First-principles data

Within PET-OMat-S (machine-learned potential), MoRu2Ni2Al4 [P3m1] is found to have a compression modulus of 134 GPa.
Within DFT-PBE, PtCd2 [Fm-3m] is found to have a compression modulus of 81 GPa.
Within GFN1-xTB (tight binding), ordered GaP0.2As0.8 [I-4m2] is found to have a compression modulus of 58 GPa.
Fe4Pd [I4/mmm] was studied in PET-OMat-S (machine-learned potential), where its compression modulus equals 169 GPa.
ordered Hf0.5Zr0.5GeO4 [Cm] was studied in MACE-MPA-0 (machine-learned potential), where its compression modulus equals 158 GPa.
Within PW91, BAs [Fm-3m] is found to have a compression modulus of 125 GPa. When BAs (cubic, F-43m) is measured, the bulk modulus is 148 GPa.
Cu [Fm-3m] was studied in DFT (LDA), where its compression modulus equals 199 GPa. Experimentally, it has a bulk modulus of 138 GPa (293 K).
GdPtHgMg [F-43m] was studied in PET-OMat-S (machine-learned potential), where its compression modulus equals 76 GPa.
Within DFT-PBEsol, dicobalt phosphide (Co2P) [Fm-3m] is found to have a compression modulus of 248 GPa.
ordered Ga0.5Al0.5Ru [Fm-3m] was studied in PET-OMat-S (machine-learned potential), where its compression modulus equals 198 GPa.
Tl4TiSnF12 [P-3m1] was studied in MACE-MPA-0 (machine-learned potential), where its compression modulus equals 26 GPa.
Within DFT-PBE, L12 Fe3Pt [Pm-3m] is found to have a compression modulus of 174 GPa.
TaAs [I41md] was studied in PET-MAD-S 1.6+D3(BJ) (machine-learned potential), where its compression modulus equals 159 GPa.
Nb4Ag [I4/mmm] was studied in SevenNet-l3i5 (machine-learned potential) (remark: doubtful: it relaxed to a cell whose proportions differ from the given one's by over 8%), where its compression modulus equals 169 GPa.
Within PET-OMat-S (machine-learned potential), GaAl5P3As3 [P3m1] is found to have a compression modulus of 73 GPa.
Within MACE-MPA-0 (machine-learned potential), HfAg5Sn2 [Pmm2] is found to have a compression modulus of 80 GPa.
CsH2PO3Te [Cm] was studied in DFT-PBEsol, where its compression modulus equals 19 GPa.
NaMnAs [P4/nmm] was studied in PET-OMat-S (machine-learned potential), where its compression modulus equals 39 GPa.
Within PET-OMAD-S (machine-learned potential), Ge3C [P-4m2] is found to have a compression modulus of 105 GPa.
Within DFT-PBE, ordered ZnSe0.5Te0.5 [P3m1] is found to have a compression modulus of 48 GPa.
In3PAs2 [Imm2] was studied in PET-OMAD-S (machine-learned potential), where its compression modulus equals 56 GPa.
BaPbTiSnO6 [Aem2] was studied in SevenNet-l3i5 (machine-learned potential), where its compression modulus equals 47 GPa.
Within SevenNet-0 (machine-learned potential), AgNiCu2 [Cm] is found to have a compression modulus of 134 GPa.
Within MACE-MPA-0 (machine-learned potential), ordered La4N2S1.5Se1.5 [Pm] is found to have a compression modulus of 57 GPa.
MgHfAgTl [F-43m] was studied in PET-OMat-S (machine-learned potential), where its compression modulus equals 75 GPa.
inverse spinel cadmium stannate [Imma] was studied in DFT-PBE, where its compression modulus equals 116 GPa.
Within DFT-r2SCAN, BaK2S2 [P-3m1] is found to have a compression modulus of 29 GPa.
Within PET-OMat-S (machine-learned potential), TiNi2Al [Fm-3m] is found to have a compression modulus of 164 GPa.
Within DFT-PBE, ScGa2Al3N6 [P3m1] is found to have a compression modulus of 174 GPa.
Within DFT-PBEsol, ThAu2 [P6/mmm] (P = 3 GPa) is found to have a compression modulus of 137 GPa.
Within MACE-MPA-0 (machine-learned potential), LiAgTa2O6 [R3] is found to have a compression modulus of 113 GPa.
Within PET-OMat-S (machine-learned potential), Hf3Nb2Mo3N8 [Pm] is found to have a compression modulus of 267 GPa.